monoclinic MgMoF5 (C2/c, monoclinic) by r2SCAN+U => average Bader volume of Mg 4.8 Å^3, average Bader volume of Mo 13.3 Å^3, average Bader volume of F 15.2 Å^3
langasite-type La3Ga5HfO14 by r2SCAN meta-GGA => valence-band hole effective mass within the ab plane 7.3 m₀, mh* along c 2.1 m₀
rhombohedral Ba2CaMg3F12 (R-3m, rhombohedral) by r2SCAN meta-GGA => Ba 5p electron count per atom (filled states) 5.9, Ba 5p-band center vs. VBM (occupied states) -8.93 eV, F 2p electron count per atom (filled states) 5.8, F 2p-band center vs. VBM (occupied states) -1.29 eV
tetragonal RaPbCl4 (P4/mmm, tetragonal) by r2SCAN+rVV10 => me* in the ab plane 0.36 m₀, conduction-band effective mass along c 1.0 m₀